lanthanum tristannide (space group #221), lattice parameters set to LaPb₃ values
functional: GGA-PBE
average distance from each atom to its closest neighbor: 3.520 angstrom
mean bond length between the Sn site and its 12 nearest neighbours: 3.520 angstrom

In2PAs (space group R3m), +1% uniaxial strain along [11-20]
functional: GGA-PBEsol
c: 41.40 angstrom
density ρ: 5.176 g/cm³
average distance from each atom to its closest neighbor: 2.577 angstrom
minimum first-shell coordination distance d_min of In: 2.549 angstrom
largest In–ligand distance in the first coordination shell: 2.635 angstrom
mean strain normal to the load axis: -0.287 %

Si₃Ge₂Sn (space group #156)
functional: LDA
lowest Γ-point phonon frequency excluding acoustic modes (imaginary reported as negative): 56.86 1/cm

strontium hafnium zirconium oxide Sr₂HfZrO₆ (space group #25), external pressure of 9 GPa
functional: PBE0@PBE
theoretical lowest direct bandgap: 6.459 eV

aluminum tantalum selenide AlTaSe₄ (space group #187)
functional: MACE-MPA-0 (machine-learned potential)
remark: doubtful: it includes the strain energy of another functional's geometry
formation energy from the elements: -0.6 eV per atom

α-LiFeO2-type lithium indium oxide, ε_biax = +1.5% in the (001) plane
functional: GGA-PBEsol
strain energy: 3.124 meV per atom
direction-averaged in-plane stress σ_ip (positive for tension): 3.145 GPa

zirconium titanium silicide ZrTiSi₄ (space group #38), ε_biax = +1% in the (001) plane
functional: GGA-PBEsol
volume: 15 Å^3/atom

Al2SeS (space group Pmn21)
functional: MACE-MPA-0 (machine-learned potential)
remark: doubtful: it relaxed to a cell whose proportions differ from the given one's by over 8%
incompressibility: 41 GPa

H₂FeO₂, 2D sheet, isotropic in-plane strain of +0.5%
functional: r²SCAN+rVV10
ionization potential: 1.3 eV

intermetallic HfRhSn (space group #189)
functional: SevenNet-0 (machine-learned potential)
volume: 19 Å^3/atom

magnesium zinc sulfide MgZn₃S₄ (space group #221)
functional: SevenNet-0 (machine-learned potential)
volume: 17 Å^3/atom

Ga₄P₂AsSb (space group #8), under +2.25% shear between [100] and [010]
functional: PET-MAD-S 1.6 (machine-learned potential)
strain energy: 1.243 meV per atom
shear stress component: 0.755 GPa

Sn₂SbVO₆ (space group #38), lattice parameters set to Sn₂SbNbO₆ values
functional: LDA+U
theoretical lowest direct bandgap: 1.305 eV

Ta2VSi6 (space group C222)
functional: LDA
remark: doubtful: it includes the strain energy of another functional's geometry
formation energy from the elements: -0.5 eV per atom

intermetallic Ru₃Co₆Cu₅ (space group #156), under uniaxial strain of -1% in the [0001] direction
functional: PET-OMat-S (machine-learned potential)
strain energy: 0.982 meV per atom
σ_uniaxial (tensile > 0): -2.649 GPa

PbSi₅Ge₆ (space group #8)
functional: MACE-MPA-0 (machine-learned potential)
lowest Γ-point phonon frequency excluding acoustic modes (imaginary reported as negative): 49.59 1/cm